{"compound": "α-cristobalite SiO2(101) surface with a single-silanol density of 4.9 nm⁻²", "system": "reaction O-Ru(C5H5)* + H2 → O-RuH* + CpH (co-reactant's ligand exchange; following O-H* + RuCp2 → O-Ru(C5H5)* + CpH; the grafted Ru is bonded to one O and one OH of the surface), 1.63 nm² surface cell", "method": "transition-state theory on ωB97M-V//r2SCAN+rVV10", "remark": "r2SCAN+rVV10 missed its lab check on barriers; a spin crossing wasn't calculated; the products lie above the transition state", "log10 of the surface reaction rate constant in s⁻¹, starting from the adsorbed state, at 300 °C": -1.3, "log10 of the surface reaction rate constant in s⁻¹, starting from the adsorbed state, at 400 °C": 0.7}
{"compound": "otherwise uncovered silicon (001) surface with 2×1 periodicity", "system": "reaction SiHCl* → SiH* + Cl* (decomposition of an adsorbed fragment; the group's Cl moves to a surface Si atom that is two bonds from its site) bridging the two atoms of one dimer (Si and Si), 2.36 nm² surface cell", "method": "transition-state theory on rev-vdW-DF2//r2SCAN+rVV10", "remark": "r2SCAN+rVV10 missed its lab check on barriers", "log10[k(400 °C)/s⁻¹]": 7.8, "log10[k(600 °C)/s⁻¹]": 8.8, "log10[k(800 °C)/s⁻¹]": 9.5, "log10[k(1000 °C)/s⁻¹]": 9.9}
{"compound": "otherwise H-saturated Si(001)(2×1)", "system": "reaction SiH3* + H* → SiH2* + H2(g) (elimination from an adsorbed fragment; the group's H leaves with the other site's H, and its Si atom bonds to that site) at neighbouring atoms of two dimers in one row (Ge-SiH3 and Ge-H), 2.36 nm² surface cell", "method": "transition-state theory on r2SCAN+rVV10", "remark": "not checked against measurements", "log10[k(400 °C)/s⁻¹]": -3.1, "log10[k(600 °C)/s⁻¹]": 1.1, "log10[k(800 °C)/s⁻¹]": 3.7, "log10[k(1000 °C)/s⁻¹]": 5.5}